Crystal & System & Method & Remark & Result \\
\hline
gaseous LaCl3(NH3) & name: amminetrichlorolanthanum & ωB97M-V//ωB97X-D3(BJ) & not checked against measurements & ionization energy without geometry relaxation 10.83 eV; AIE 9.77 eV; EA_vert 0.24 eV; EA (adiabatic) 0.63 eV; vertical detachment energy of the anion 1.11 eV \\
gaseous GaCl2(AsH3) & name: (arsine)dichlorogallium & CCSD(T)//ωB97X-D3(BJ) & not checked against measurements & ionization energy without geometry relaxation 7.99 eV; AIE 6.70 eV; EA_vert 1.83 eV; EA (adiabatic) 2.90 eV; vertical detachment energy of the anion 3.78 eV \\
gaseous AlCl3(thf) & name: trichloro(tetrahydrofuran)aluminium & r2SCAN-D4//ωB97X-D3(BJ) & not checked against measurements & ionization energy without geometry relaxation 9.94 eV; AIE 9.67 eV \\
gaseous Y(NH2)2 & name: diamidoyttrium & CCSD(T)//ωB97X-D3(BJ) & not checked against measurements & ionization energy without geometry relaxation 5.61 eV; AIE 5.56 eV; EA_vert 0.86 eV; EA (adiabatic) 0.93 eV; vertical detachment energy of the anion 0.92 eV \\
gaseous SiCl3Br & name: bromotrichlorosilane & PBE0-D3(BJ)//ωB97X-D3(BJ) & - & ionization energy without geometry relaxation 10.95 eV; AIE 10.66 eV \\
gaseous Al(SiH3)3 & name: tris(silyl)aluminium & PBE0-D3(BJ)//ωB97X-D3(BJ) & not checked against measurements & ionization energy without geometry relaxation 8.95 eV; AIE 8.17 eV; EA_vert 1.27 eV; EA (adiabatic) 1.60 eV; vertical detachment energy of the anion 2.17 eV \\
gaseous Mo(C4H6)(CO)2 & name: (butadiene)dicarbonylmolybdenum & PBE0-D3(BJ)//ωB97X-D3(BJ) & not checked against measurements & ionization energy without geometry relaxation 7.33 eV; EA_vert 1.16 eV; EA (adiabatic) 1.42 eV; vertical detachment energy of the anion 1.82 eV \\
gaseous POF2 & name: difluorooxophosphorus & ωB97M-V//ωB97X-D3(BJ) & not checked against measurements & ionization energy without geometry relaxation 11.36 eV; AIE 9.99 eV; EA_vert 2.50 eV; EA (adiabatic) 3.36 eV; vertical detachment energy of the anion 3.94 eV \\
gaseous TiF3(NMe2) & name: (dimethylamido)trifluorotitanium & B2GP-PLYP-D3(BJ)//ωB97X-D3(BJ) & not checked against measurements & ionization energy without geometry relaxation 9.53 eV; AIE 8.88 eV; EA_vert 0.14 eV; EA (adiabatic) 1.01 eV; vertical detachment energy of the anion 1.62 eV \\
gaseous Rh(CO)2(NO) & name: dicarbonyl(nitrosyl)rhodium & B2GP-PLYP-D3(BJ)//ωB97X-D3(BJ) & not checked against measurements; spin-contaminated & ionization energy without geometry relaxation 9.47 eV; EA_vert 1.25 eV; EA (adiabatic) 1.54 eV; vertical detachment energy of the anion 1.93 eV \\
gaseous GeH3F & name: fluorogermane & B2GP-PLYP-D3(BJ)//ωB97X-D3(BJ) & - & ionization energy without geometry relaxation 12.44 eV \\
gaseous AlBr3(NCMe) & name: (acetonitrile)tribromoaluminium & r2SCAN-D4//ωB97X-D3(BJ) & not checked against measurements & ionization energy without geometry relaxation 9.02 eV; AIE 8.90 eV; EA_vert 0.21 eV; EA (adiabatic) 1.48 eV; vertical detachment energy of the anion 3.05 eV \\
gaseous SiFClI2 & name: chlorofluorodiiodosilane & ωB97M-V//ωB97X-D3(BJ) & - & ionization energy without geometry relaxation 9.87 eV; AIE 9.62 eV \\
gaseous Ru(CO)4(SMe2) & name: tetracarbonyl(dimethyl sulfide)ruthenium & PBE0-D3(BJ)//ωB97X-D3(BJ) & not checked against measurements & ionization energy without geometry relaxation 7.74 eV; AIE 6.79 eV; EA (adiabatic, anion made up of loosely associated fragments) 1.04 eV; E(neutral) − E(anion) at the optimised anion geometry (weakly bound fragments) 3.04 eV \\
gaseous SiCl(NHMe) & name: chloro(methylamido)silicon & ωB97M-V//ωB97X-D3(BJ) & not checked against measurements & ionization energy without geometry relaxation 9.36 eV; AIE 8.81 eV; EA (adiabatic) 0.08 eV; vertical detachment energy of the anion 1.00 eV \\
gaseous SiBr2I & name: dibromoiodosilyl radical & PBE0-D3(BJ)//ωB97X-D3(BJ) & not checked against measurements & ionization energy without geometry relaxation 8.46 eV; EA_vert 2.14 eV; EA (adiabatic) 3.04 eV; vertical detachment energy of the anion 3.64 eV \\
gaseous V(SH) & name: (sulfanyl)vanadium & B2GP-PLYP-D3(BJ)//ωB97X-D3(BJ) & not checked against measurements & ionization energy without geometry relaxation 6.92 eV; AIE 6.90 eV; EA (adiabatic) 1.05 eV \\
gaseous pyridine & - & CCSD(T)//ωB97X-D3(BJ) & - & ionization energy without geometry relaxation 9.71 eV; AIE 9.18 eV \\
gaseous NiOCl & name: chlorooxonickel & r2SCAN-D4//ωB97X-D3(BJ) & not checked against measurements & ionization energy without geometry relaxation 11.03 eV; EA_vert 3.21 eV; EA (adiabatic) 3.18 eV; vertical detachment energy of the anion 3.29 eV \\
gaseous CoH(CO)3 & name: tricarbonylhydridocobalt & B2GP-PLYP-D3(BJ)//ωB97X-D3(BJ) & not checked against measurements; the double hybrid and the other functionals disagree & ionization energy without geometry relaxation 8.61 eV; AIE 8.60 eV \\
gaseous CFBr2 & name: dibromofluoromethyl radical & ωB97M-V//ωB97X-D3(BJ) & not checked against measurements & ionization energy without geometry relaxation 8.77 eV; EA_vert 0.92 eV; EA (adiabatic) 2.34 eV; vertical detachment energy of the anion 3.49 eV \\
gaseous W(O)H2 & name: dihydridooxotungsten & B2GP-PLYP-D3(BJ)//ωB97X-D3(BJ) & not checked against measurements & ionization energy without geometry relaxation 9.43 eV; AIE 8.23 eV; EA_vert 1.23 eV \\
gaseous In(OH)2 & name: dihydroxoindium & CCSD(T)//ωB97X-D3(BJ) & not checked against measurements & ionization energy without geometry relaxation 8.51 eV; AIE 7.70 eV; EA_vert 1.99 eV; EA (adiabatic) 2.47 eV; vertical detachment energy of the anion 2.80 eV \\
gaseous AlMe2(NHMe) & name: dimethyl(methylamido)aluminium & CCSD(T)//ωB97X-D3(BJ) & - & ionization energy without geometry relaxation 8.85 eV \\